monoclinic IrTeSe (Cm) by r2SCAN+rVV10 (remark: doubtful: it includes the strain energy of another functional's geometry) -> mixing energy relative to IrTe₂ and IrSe₂ in the C2/m structure 20.14 meV per atom